the reaction Ru(EtCp)(dmpd)* + H* → Ru(EtCp)* + Hdmpd* on Ru(10-15) (Hdmpd: 2,4-dimethyl-1,3-pentadiene, dmpd: 2,4-dimethylpentadienyl) was studied in harmonic transition-state theory on rev-vdW-DF2 (remark: this method missed its lab check on barriers; the barrier may be far too high, as the path may not begin at the reactant's lowest pose; only an estimate, as no saddle converged), where its log10 k$_{fwd}$ (s⁻¹ per site, unit coverages) at 200 °C equals -4.5, its log10 k$_{fwd}$ (s⁻¹ per site, unit coverages) at 300 °C equals -1.4, its log10 k$_{fwd}$ (s⁻¹ per site, unit coverages) at 400 °C equals 0.7 and its log₁₀(k_−1/s⁻¹), reverse step, per site with θ = 1 for each reacting adsorbate, T = 300 °C equals -16.3.